Co Σ5(210) GB with S_i (site 1) + H_i (site 3) | PET-OMATPES (a learned potential) | segregation energy per defect -1.14 eV | boundary energy -1.14 J/m² | excess volume 0.892 Å
cesium migration along the Al-O-Si⁴⁺ bridge with aluminum in place of one Si⁴⁺ in model A of amorphous SiO2 (across 1: Si-O-Si angle of 119°) | HSE06 | formation energy relative to the atom in crystalline Si -11.3 eV | energy change in the hop -0.168 eV
Σ11(113) grain boundary in molybdenum with boron occupying interstitial position 1 | r2SCAN (VASP, on a learned potential's structure, coarse mesh) | segregation energy per defect -3.54 eV | boundary energy 0.408 J/m²
P hopping along Si³⁺-O-Si³⁺ at a Si(111)/SiO2 interface, model A (across 36: Si-O-Si 152°) | r2SCAN (VASP, on a learned potential's structure) | energy change in the hop -0.132 eV | migration barrier 1.37 eV
a Σ3(112) grain boundary in W with F in hole 1 and H in hole 3 and S for its roomy atom, in a 2-fold cell | PET-MAD (a learned potential) | segregation energy per defect -1.62 eV | excess volume 1.15 Å
a Σ27(115) grain boundary in Cu, second form, with S in hole 1 | PET-MAD (a learned potential) | segregation energy per defect 0.132 eV | excess volume 1.04 Å
O/Ru(0001) at +2% strain | RPA (VASP) | O adsorption energy at 1/4 ML -2.82 eV
a (10-12) grain boundary in Ru with S in hole 2 | r2SCAN | segregation energy per defect -1.74 eV | boundary energy -0.617 J/m² | excess volume 0.768 Å | specific resistance 0.83 fΩ m²